Simulation summary

Al₂Cu₂Co₂TiHf in No. 115, neutral vacancy on the Al sublattice (VAl) (8-fold site), 32-atom cell, from the pure elements
functional: optPBE-vdW
remark: doubtful: it includes the strain energy of another functional's geometry
formation enthalpy: 2.93 eV

Ti2PdSi2 in P4/mbm, neutral Si vacancy, 30-atom cell, from the pure elements
functional: GGA-PBEsol
formation enthalpy: 2.81 eV

ZrPS in C2/m, neutral Zr interstitial, 30-atom cell, from the pure elements
functional: MACE-MPA-0 (machine-learned potential)
formation enthalpy: 1.04 eV

Al₄NAs₃ in No. 5, neutral interstitial Al (Alᵢ), 48-atom cell, from the pure elements
functional: r²SCAN
remark: doubtful: it includes the strain energy of another functional's geometry
formation enthalpy: 0.30 eV

Fe₈NbY₃ in No. 8, neutral Nb on the Fe site (NbFe) (site 1 of 4), 36-atom cell, from the pure elements
functional: PET-OMat-S (machine-learned potential)
formation enthalpy: 0.54 eV

TlK₂AsCl₆ in No. 146, neutral interstitial Tl (Tlᵢ), 30-atom cell, from the pure elements
functional: HSE
remark: doubtful: it includes the strain energy of another functional's geometry
formation enthalpy: 1.08 eV

Ti₆CO₂ in No. 58, neutral vacancy on the Ti sublattice (VTi) (site 1 of 2), 36-atom cell, from the pure elements
functional: SOGGA
remark: doubtful: it includes the strain energy of another functional's geometry
formation enthalpy: 3.66 eV

Ag₂LaSrGe₂ in No. 164, neutral vacancy on the Sr sublattice (VSr), 24-atom cell, from the pure elements
functional: r2SCAN+SOC
remark: doubtful: it includes the strain energy of another functional's geometry
formation enthalpy: 4.02 eV